DFT results

| crystal | symmetry | system | theory | remark | enthalpy of formation [eV/atom] | observed |
|---|---|---|---|---|---|---|
| Ti₂W₄MnCo | #115 | periodic 1/1 multilayer | DFT-LDA | doubtful: it includes the strain energy of another functional's geometry | -0.10 | - |
| AlGaTeSSe | #7 | periodic 2/2 multilayer | PET-OMAD-S (machine-learned potential) | - | -0.60 | - |
| SrNiPdGaSi | #129 | periodic 1/1 multilayer | AM05 | doubtful: it includes the strain energy of another functional's geometry | -0.66 | - |
| YCu₃As₂ | #164 | - | SCAN | doubtful: it includes the strain energy of another functional's geometry | -0.56 | - |
| MgTaPtAu | P4mm | 3 + 3 superlattice | r²SCAN | - | -0.54 | - |
| InN | F-43m | - | SevenNet-0 (machine-learned potential) | - | 0.05 | InN (P63mc): formation enthalpy = -4.2 kcal/mol (298 K) |
| AgGa₂S₃Br | #8 | - | PET-OMAD-S (machine-learned potential) | - | -0.63 | - |
| AuB₂ | #191 | - | GGA-PBEsol | - | 0.68 | - |
| Y₃Sc₃Zn₂N₂ | #166 | periodic 1/1 multilayer | GGA-PBEsol | - | -0.92 | - |
| NaAgCdSe₂ | #156 | - | WC | - | -0.57 | - |
| Ta3Nb3Zn2 | R32 | 1 + 1 superlattice | revTPSS | doubtful: it includes the strain energy of another functional's geometry | 0.05 | - |
| Eu2Zn4Si3Ge | Amm2 | - | r²SCAN | - | -0.43 | - |